formula, space group, method, nearest-neighbour bond length d(As–F) [Å], nearest-neighbour bond length d(Fe–F) [Å]
Fe(AsF3)2(AsF6)2, "P21/c, no. 14", r2SCAN+U+rVV10, 1.71, 2.04